At the r2SCAN level, AlAgNiZr (P-6m2, hexagonal) shows a bulk resistivity at room temperature of 49.5 μΩ-cm.
At the r2SCAN level, PtAg2BaSi (I4mm, tetragonal) shows a bulk resistivity at room temperature of 60.5 μΩ-cm.
According to PBEsol, niobium gallium carbide (R-3m, rhombohedral) has a bulk resistivity at room temperature of 24.6 μΩ-cm.
At the r2SCAN level, AgCu2W (P4/mmm, tetragonal) shows a bulk resistivity at room temperature of 11.6 μΩ-cm.
At the PBEsol level, Ti2W2Ge3Si5 (P4mm, tetragonal) shows a bulk resistivity at room temperature of 18.2 μΩ-cm.
According to r2SCAN, GaCu3S4 (I-42m, tetragonal) has a bulk resistivity at room temperature of 28.2 μΩ-cm.
At the r2SCAN level, LiPtIn2 (Fm-3m) shows a bulk resistivity at room temperature of 9.0 μΩ-cm.
According to PBEsol, Nb5Ta4 (P-3m1, trigonal) (on the lattice of Ta4W5) has a bulk resistivity at room temperature of 15.0 μΩ-cm.
At the r2SCAN level, In2AgNiPd (P3m1, trigonal) (at 12 GPa) shows a bulk resistivity at room temperature of 8.7 μΩ-cm.
According to PBEsol, Al9Y2Sr (R-3m, rhombohedral) has a bulk resistivity at room temperature of 29.7 μΩ-cm.
At the r2SCAN level, WV6Si (Pm-3, cubic) (remark: doubtful) shows a bulk resistivity at room temperature of 99.1 μΩ-cm.
According to PBEsol, Nb2TiSb (Ama2, orthorhombic) (remark: doubtful) has a bulk resistivity at room temperature of 118.0 μΩ-cm.